Calculations on Fe2Nd2BaO7 in P4_2/mnm with r²SCAN+U yield an energy cost of O2 loss of 6.62 eV per molecule and a mass of O2 liberated in step 1 per unit mass of starting material of 7.4 %.

With a learned potential, on a structure that the potential relaxed and DFT didn't, we obtain for TaTm3Ba5O12 in P1 a mean atomic volume of the structure optimised with a machine-learned potential and not with DFT of 17.67 Å3/atom, an energy of formation ΔE_f from a machine-learned interatomic potential at the geometry optimized with that potential rather than DFT of -3.318 eV atom⁻¹ and a machine-learned force field energy above the hull of competing phases (MLFF-optimised geometry, not optimised by DFT) of 157 meV per atom.

With HSE06, we obtain for Al3AgTe5 in P1 a formation energy from the elements of -0.54 eV atom⁻¹.

Calculations on Au2Gd in P6/mmm with r²SCAN yield a maximum local magnetic moment of 7.18 μ_B, a magnetization of 1.32 T, an abs((N_↑ − N_↓)/(N_↑ + N_↓)) at E_F of 9 % and a ferromagnetic stabilization energy relative to the lowest competing magnetic order of 12 meV per magnetic atom.

With r²SCAN, we obtain for NbTaAg2O6 in P2_1/c a calculated bandgap of 1.88 eV.

With r²SCAN+rVV10, we obtain for Cd2BiI7 in P-1 a formation energy from the elements of -0.57 eV atom⁻¹.

With PBE, we obtain for Mn2Au4ZnAl in P4/mmm a maximum local magnetic moment of 3.85 μ_B, a magnetization of 0.00 T, an abs((N_↑ − N_↓)/(N_↑ + N_↓)) at E_F of 0.0 % and a ferromagnetic stabilization energy relative to the lowest competing magnetic order of -4 meV per magnetic atom.

With r²SCAN+rVV10, we obtain for Rb6O5 in R-3 a density ρ of 4.04 g cm⁻³, an energy above the lowest-energy combination of other phases of 75 meV per atom and a cohesive energy per atom of 2.84 eV atom⁻¹.

Calculations on AuCsS in Pmma with r²SCAN+rVV10 yield a net spin moment of 0.00 Bohr magnetons per atom.

Calculations on Sc2BaOF6 in P4/mbm with r²SCAN yield a bulk modulus B_0 of 93 GPa.

With r²SCAN+U, we obtain for Rb2Mn2O9Se2 in R3m a density ρ of 4.39 g cm⁻³.

With r²SCAN+rVV10, we obtain for Sb2Se2S in Pnma a density ρ of 5.34 g cm⁻³, an energy above the lowest-energy combination of other phases of 6 meV per atom and a cohesive energy per atom of 3.11 eV atom⁻¹.

Calculations on PtZrSe2S2 in P-3m1 with r²SCAN+rVV10 yield a net spin moment of 0.00 Bohr magnetons per atom.

Calculations on Hf2NbV6 in P-3m1 with PBE yield a net spin moment of 0.00 Bohr magnetons per atom.

Calculations on copper metasilicate (CuSiO3) in Pmma with r²SCAN yield a formation energy from the elements of -2.06 eV atom⁻¹.

With r²SCAN+rVV10, we obtain for CuHoF4 in Cmmm a density ρ of 6.43 g cm⁻³ and an energy above the lowest-energy combination of other phases of 213 meV per atom.

With r²SCAN, we obtain for TlCdRa in P6_3/mmc an average volume per atom of 36.2 Å3/atom.

With PBEsol, we obtain for LuCrB4 in Cmmm a net spin moment of 0.00 Bohr magnetons per atom.

With rev-vdW-DF2, we obtain for Bi2BaO6 in P-31m a net spin moment of 0.00 Bohr magnetons per atom.

With HSE06, we obtain for Ag2NaPS4 in I-42m a net spin moment of 0.00 Bohr magnetons per atom.

With r²SCAN+rVV10, we obtain for ordered ZrBr0.5Cl2.5 in Amm2 a net spin moment of 0.00 Bohr magnetons per atom.

With PBE, we obtain for Cr2La3N6 in I4/mmm a formation energy from the elements of -1.02 eV atom⁻¹.

Calculations on MnLi3Cl6 in C2/m with r²SCAN+U yield a calculated bandgap of 0.54 eV.

With PBE, we obtain for Mn2SbO6 in P4_2/mnm a net spin moment of 0.00 Bohr magnetons per atom.

Calculations on Fe4TlS4 in I4/mmm with r²SCAN+rVV10 yield a density ρ of 5.56 g cm⁻³, an energy above the lowest-energy combination of other phases of 47 meV per atom, a cohesive energy per atom of 4.27 eV atom⁻¹ and a total density of states (TDOS) at E_F of 0.59 per eV per atom.

Calculations on PdAgKBr6 in R3 with r²SCAN+rVV10 yield a density ρ of 4.64 g cm⁻³, an energy above the lowest-energy combination of other phases of 67 meV per atom and a cohesive energy per atom of 2.61 eV atom⁻¹.

With r²SCAN+U, we obtain for NiBaCsO3 in P2_1/m a net spin moment of 0.00 Bohr magnetons per atom.

Calculations on PtMgO3 in R-3 with vdW-DF-cx yield a density ρ of 8.19 g cm⁻³ and an energy above the lowest-energy combination of other phases of 9 meV per atom.

Calculations on WCoSi in Imma with r²SCAN yield an energy above the lowest-energy combination of other phases of 9 meV per atom and a total density of states (TDOS) at E_F of 0.46 per eV per atom.

Calculations on InS in Pnnm with HSE06 yield a calculated bandgap of 2.20 eV. In experiments on it, the band gap is 1.9 eV (orthorhombic).

With HSE06, we obtain for Ir3TeBr7 in Cm a calculated bandgap of 2.19 eV.

With r²SCAN, we obtain for InRbS2 in I4/mcm (remark: the crystal is unstable) an energy released on O2 uptake of 4.61 eV per molecule.